DFT results

the reaction Ti(N(CH3)2)2Cl2* → Ti(N(CH3)2)Cl2* + N(CH3)2* on Al-terminated γ-TiAl(110) precovered with 3.7 CH3CH(CH2)CH3 per nm², 1.37 nm² cell by harmonic transition-state theory on RPBE//rev-vdW-DF2 (remark: the surface itself rearranges; the layer rearranges into a higher form than its reference, and a lower one may exist; may include a further rebuilding of the surface; may be too fast, as any rise to the separated fragments isn't counted; the reactant is unbound in this method, so this means little) → log10 of the forward rate constant in s⁻¹ (200 °C) -42.8, log10 of the forward rate constant in s⁻¹ (300 °C) -33.9, log10 of the forward rate constant in s⁻¹ (400 °C) -27.6
SiHCl3(ads) → SiHCl2(ads) + Cl(ads) over Cl-precovered (7.2 per nm²) Ru/Si-terminated RuSi(110) of the CsCl type, in-plane cell area 0.97 nm² by harmonic transition-state theory on rev-vdW-DF2 (remark: this method missed its lab check on clean surfaces' barriers; the surface itself rearranges; the layer rearranges into a higher form than its reference, and a lower one may exist; DFT didn't follow the whole path) → log10 of the forward rate constant in s⁻¹ (200 °C) -5.5, log10 of the forward rate constant in s⁻¹ (300 °C) -2.6, log10 of the forward rate constant in s⁻¹ (400 °C) -0.5, log10 of the reaction probability per collision from the gas (300 °C, if the layer doesn't block it) -15.6
Ir(CH2CHCH2)(CO)3* → Ir(CH2CHCH)(CO)3* + H* on Ir(211) precovered with 2.2 CH2CHCH2/nm², in-plane cell area 1.82 nm² by harmonic transition-state theory on RPBE//rev-vdW-DF2 (remark: it may split as it lands; may be too fast, as any rise to the separated fragments isn't counted) → log10 of the forward rate constant in s⁻¹ (200 °C) 7.6, log10 of the forward rate constant in s⁻¹ (300 °C) 8.5, log10 of the forward rate constant in s⁻¹ (400 °C) 9.2
splitting of surface-bound SiFI3 into surface-bound SiI3 and one fluorine adatom on the silicon/titanium-terminated (131) face of C54 TiSi2 (a-axis shortest, c-axis longest) by harmonic transition-state theory on optB88-vdW//rev-vdW-DF2 (remark: the same calculation in rev-vdW-DF2 missed its lab check on barriers; an adsorbate has partly split; close to its periodic image, so may depend on the cell's size; the path may rise further; it probably has a faster way to split; only an estimate, as no saddle converged) → log10 of the forward rate constant in s⁻¹ (200 °C) 5.1, log10 of the forward rate constant in s⁻¹ (300 °C) 6.3, log10 of the forward rate constant in s⁻¹ (400 °C) 7.2
CH3C(CH3)NCCH2* → CH3CCH3* + CH2CN* on the Al/Cu-terminated η2-CuAl(001) surface, indexed with b < c < a by harmonic transition-state theory on optB88-vdW//rev-vdW-DF2 (remark: the same calculation in rev-vdW-DF2 missed its lab check on barriers) → log10 of the forward rate constant in s⁻¹ (200 °C) 2.5, log10 of the forward rate constant in s⁻¹ (300 °C) 4.3, log10 of the forward rate constant in s⁻¹ (400 °C) 5.6, log10 of the backward rate constant in s⁻¹ (300 °C, per site at unit coverages) 0.8
reaction Rh(acac)(cod)* + O* → Rh(acac)* + cyclo[CH(O)CH2CH2CHCHCH2CH2CH]* on Rh(211), acac: acetylacetonate, cod: 1,5-cyclooctadiene by harmonic transition-state theory on rev-vdW-DF2 (remark: this method missed its lab check on barriers; the barrier may be far too high, as the path may not begin at the reactant's lowest pose; only an estimate, as no saddle converged) → log10 of the forward rate constant in s⁻¹ (200 °C, per site at unit coverages) -8.2, log10 of the forward rate constant in s⁻¹ (300 °C, per site at unit coverages) -4.4, log10 of the forward rate constant in s⁻¹ (400 °C, per site at unit coverages) -1.8, log10 of the backward rate constant in s⁻¹ (300 °C, per site at unit coverages) -2.6
reaction CH3C(CH2)C(CH3)CH3* → dmbd* + H* on Al/Ru-terminated RuAl(110), dmbd: 2,3-dimethylbutadiene by harmonic transition-state theory on RPBE//rev-vdW-DF2 → log10 of the forward rate constant in s⁻¹ (200 °C) 11.3, log10 of the forward rate constant in s⁻¹ (300 °C) 11.5, log10 of the forward rate constant in s⁻¹ (400 °C) 11.6, log10 of the backward rate constant in s⁻¹ (300 °C, per site at unit coverages) 7.4
reaction Ni(CH2CHCH2)2* + H* → Ni(CH2CHCH2)* + CH3CHCH2* on Ni/Si-terminated NiSi(111) precovered with 2.6 H per nm², in-plane cell area 1.16 nm² by harmonic transition-state theory on RPBE//rev-vdW-DF2 (remark: the layer rearranges into a higher form than its reference, and a lower one may exist; may be too fast, as any rise to the separated fragments isn't counted) → log10 of the forward rate constant in s⁻¹ (200 °C, per site at unit coverages) 7.9, log10 of the forward rate constant in s⁻¹ (300 °C, per site at unit coverages) 8.9, log10 of the forward rate constant in s⁻¹ (400 °C, per site at unit coverages) 9.7